DFT-PBEsol predicts that randomly placed Nb atoms on Ni sites in NiSi (space group Pnma) (defect-to-lattice-site ratio 3.1:100, corresponding to 6% of the nickel positions) has a typical nearest-neighbor distance d(Nb–Nb) of 4.21 Å, a typical shortest Nb–Ni distance for each Nb atom of 2.68 Å, a typical shortest Nb–Si distance for each Nb atom of 2.45 Å, a typical nearest-neighbor distance d(Ni–Ni) of 2.63 Å, a typical shortest Ni–Si distance for each Ni atom of 2.27 Å and a typical nearest-neighbor distance d(Si–Si) of 2.63 Å.